Computed values

1. Cu₂SrGe₂ (I4/mmm): r2SCAN volume 18 Å³/atom
2. Zn6HfO8 (Fm-3m): HISS mean electron mass 0.29 m_e
3. A15 AlV₃: GAM density of states within about 0.2 eV of the Fermi level 1.414 states/eV per atom, spin polarisation near the Fermi level -20.06 %, largest spin moment on one atom 0.473 μB
4. V₆Pb₂BaO₁₈ (C2): HSE06 lowest optical phonon at the zone centre (negative if imaginary) 24.22 cm⁻¹
5. VWS2Te2 (P3m1): r2SCAN density of states within about 0.2 eV of the Fermi level 0.152 states/eV per atom, spin polarisation near the Fermi level 34.97 %, largest spin moment on one atom 1.101 μB
6. ZnTi₄C₂Sb (P-6m2), on the lattice of Ti4AuC2Sb: r2SCAN density of states within about 0.2 eV of the Fermi level 0.486 states/eV per atom
7. Cu₄TiAgPt₄ (Pmmm), -4.5% biaxial strain in the (100) plane: PBEsol volume 13 Å³/atom
8. BiBaKI₆ (P312): r2SCAN theoretical band gap 3.3 eV